Computed values

formula & symmetry & system & method & remark & result \\
\hline
Ag2Ga2TeS3 & C2 & - & HSE06 hybrid DFT & - & magnetic moment per atom 0.0 Bohr magnetons per atom \\
Zr$_{2}$CoNiGeSb(01-18) & R3m & non-spin-polarized & r2SCAN meta-GGA & may be polar & surface energy γ 2.0 J/m² \\
NaZn2(HPO4)(PO4) & P-1 & - & HSE06 hybrid DFT & - & computed minimum direct band gap 6.23 eV \\
tetragonal MoSi$_{2}$ & - & - & Boltzmann equation in r²SCAN & - & relative coherence contribution to the lattice thermal conductivity at room temperature (BTE, r2SCAN) 0.37 %; mean relative spectral width of the phonon modes at room temperature from Boltzmann transport theory at the r²SCAN level 0.25 % \\
Hf$_{5}$VC$_{6}$ & C2/m & - & r2SCAN meta-GGA & - & incompressibility 251 GPa \\
LiTaFe$_{2}$Si$_{2}$ & P-3m1 & - & r2SCAN meta-GGA & - & incompressibility 89 GPa \\
Gd$_{3}$Ni$_{2}$TaO$_{9}$ & P2$_{1}$/c & - & r²SCAN+U & - & ρ$_{calc}$ 8.54 g/cm^3; formation energy with respect to competing phases 24 meV atom⁻¹ \\
Ti$_{3}$Nb$_{2}$N$_{4}$ & P-3m1 & - & r2SCAN meta-GGA & - & volume 11 Å³/atom \\
Fr2Si4O9 & P-1 & temperature: 300 & HSE06 hybrid DFT & - & κ$_{L}$ along c at room temperature (HSE06, phonon BTE) 0.93 W/m·K \\
Mg$_{2}$InSbTe$_{2}$ & Pmn2$_{1}$ & - & HSE06 hybrid DFT & - & computed minimum direct band gap 1.64 eV \\
CaNd$_{6}$Sc$_{7}$Te$_{14}$ & R-3 & wavelength: 633, thickness: 10 & r²SCAN, from the optical spectrum & - & free-carrier plasma energy 2.35 eV \\
Li$_{3}$GeSb$_{3}$Te$_{7}$ & R3 & temperature: 600, bands: hse06, carriers: electrons, doping: 19 & strained cells' stresses (r²SCAN) & - & longitudinal modulus M passed to AMSET 48 GPa \\
PaTe$_{5}$ & Cmcm & - & rev-vdW-DF2 & - & ρ$_{calc}$ 6.63 g/cm^3; formation energy with respect to competing phases 71 meV atom⁻¹; total DOS at the Fermi energy 0.60 per eV per atom \\
CdSi7As2 & I-4m2 & - & r²SCAN+rVV10 & - & volume 21 Å³/atom \\
Sn$_{4}$SiTe$_{5}$ & R3m & - & HSE06 hybrid DFT & - & computed energy gap 0.4 eV \\
MgHg$_{2}$Se$_{3}$ & Cmc2$_{1}$ & - & r²SCAN+rVV10 & - & E$_{form}$ -0.6 eV/atom \\